Calculated properties

Crystal & Space group & Case & Functional & Remark & Result \\
\hline
InGaZnO4 & P2/m & Ag on Ga's site, with its cations ordered, net spin 1 μB at charge -1 and 0 μB at charge -2 & r2SCAN & one charge would lose its carrier to a band; such energies were too low in their lab check & vertical defect-to-conduction-band transition energy, initial charge -2 0.87 eV; vertical luminescence energy for valence-band hole capture, initial defect charge -2 0.92 eV \\
beta-Si3N4 & P63/m & Nb on Si's site, net spin 2 μB at charge -1 and 1 μB at charge -2 & r2SCAN & such energies were too low in their lab check & vertical defect-to-conduction-band transition energy, initial charge -2 1.73 eV; vertical luminescence energy for valence-band hole capture, initial defect charge -2 3.26 eV \\
alpha-Al$_{2}$O$_{3}$ & R$\bar{3}$c & Hf dopant on an Al site, total magnetization (μB): 1 for q = 0, 0 for q = -1 & HSE06 & such energies were too low in their lab check & vertical defect-to-conduction-band transition energy, initial charge -1 3.16 eV; vertical luminescence energy for valence-band hole capture, initial defect charge -1 4.96 eV \\
monoclinic HfO$_{2}$ & - & Br dopant on an O site, O site in a shell of 3 Hf, mean radius 2.08 Å, charge states +3 and +2 with net moments of 0 μB and 1 μB respectively & HSE06 & it has rearranged away from the named sites; a lower electronic state was found; one charge is never the lowest (negative U); the host also self-traps holes; such energies were too low in their lab check & vertical photoionisation energy for hole release from charge state +3 4.13 eV \\
α-quartz O$_{2}$Si & P3$_{2}$21 & Nb dopant on a Si site, total magnetization (μB): 2 for q = -1, 1 for q = -2 & r2SCAN & a lower electronic state was found; such energies were too low in their lab check & vertical defect-to-conduction-band transition energy, initial charge -2 3.59 eV; vertical luminescence energy for valence-band hole capture, initial defect charge -2 3.02 eV \\
monoclinic Ga$_{2}$O$_{3}$ & - & oxygen divacancy, O sites: CN = 3 to Ga, d$_{avg}$ = 1.91 Å, and CN = 3 to Ga, d$_{avg}$ = 1.87 Å, M = 0 μB (q = +2), 1 μB (q = +1) & r2SCAN & one charge is never the lowest (negative U); such energies were too low in their lab check & vertical defect-to-conduction-band transition energy, initial charge +1 1.76 eV \\
monoclinic O$_{2}$Zr & P2$_{1}$/c & Al dopant on a Zr site, total magnetization (μB): 1 for q = 0, 0 for q = -1 & r2SCAN & the same atoms are lower as another defect; the host also self-traps holes; such energies were too low in their lab check & vertical photoionisation energy for hole release from charge state 0 1.36 eV \\
4H-CSi & - & Se dopant on a C site, C_h site, net magnetic moment 0 μB when the charge is +2 and 1 μB when it is +1 & r2SCAN & such energies were too low in their lab check & vertical defect-to-conduction-band transition energy, initial charge +1 1.22 eV; vertical luminescence energy for valence-band hole capture, initial defect charge +1 1.39 eV \\
HfO$_{4}$Zr & Pc & Co dopant on a Hf site, total magnetization (μB): 3 for q = -2, 2 for q = -3 & HISS & a lower electronic state was found; such values missed their lab check & vertical defect-to-conduction-band transition energy, initial charge -3 1.50 eV \\
α-GaN & - & As dopant on a Ga site, total magnetization (μB): 0 for q = +2, 1 for q = +1 & HISS & one charge is never the lowest (negative U); such values missed their lab check & vertical defect-to-conduction-band transition energy, initial charge +1 2.47 eV; vertical luminescence energy for valence-band hole capture, initial defect charge +1 1.59 eV \\